When hexagonal ThAu₃ (P6₃/mmc) is calculated with DFT-r2SCAN, the cell volume per atom is 21.9 Å³/atom.
When triclinic Be₂P₂S₆ (P1̄) is calculated with GW (G₀W₀@r²SCAN), the calculated E_gap is 3.40 eV.
When monoclinic Tl₄ZnB₄O₉ (C2) is calculated with DFT-r2SCAN, the mass density is 6.33 g/cc, the energy relative to the most stable decomposition products is 50 meV per atom and the cohesive energy (E_coh) is 5.22 eV per atom.
We ran DFT-r2SCAN on MgIrH4 (P4/mmm) and found that its cell volume per atom is 8.9 Å³/atom.
When anduoite (RuAs₂) is calculated with DFT-r2SCAN, the E_f is -0.45 eV per atom.
We ran DFT-r2SCAN on Th2AsS (R-3m) and found that its electron-phonon resistivity at room temperature along the direction of highest conductivity is 19.83 μΩ-cm, its electrical resistivity anisotropy ratio (max/min) is 1.10, its Ziman resistivity ρ_e-ph at T = 77 K (r²SCAN) is 4.01 μΩ-cm, its phonon-limited temperature coefficient of resistivity α (r2SCAN, 300 K) is 0.35 % per K, its τ_Drude (300 K, r2SCAN) is 10.3 fs and its r2SCAN plasma frequency is 4.81 eV.
We ran QSGW with the vertex on ZrPtSn (F-43m) and found that its E_g (QSGW with vertex corrections) is 1.13 eV and its vertex-corrected QSGW direct band gap is 1.89 eV.
When cubic InBr (Fm3̄m) is calculated with r²SCAN+rVV10, the mass density is 4.60 g/cc and the cohesive energy (E_coh) is 2.73 eV per atom. When InBr (orthorhombic, Cmcm) is measured, the density is 4.96 g/cm³ (298 K).
When hexagonal La₇Lu (P6₃/mmc) is calculated with PBEsol, at 300 K with vibrations, the mean atomic volume at room temperature from the PBEsol functional with lattice vibrations is 33.43 Å³/atom.
We ran DFT-HSE06 on Hg3Ta2O2F8 (C2/m) and found that its calculated minimum direct band gap is 3.15 eV.
We ran DFT-HSE06 on orthorhombic Hg₂PdF₄ (Immm) and found that its calculated E_gap is 2.91 eV.
When rhombohedral K₇SbS₆ (R3) is calculated with DFT-HSE06, the calculated E_gap is 1.36 eV.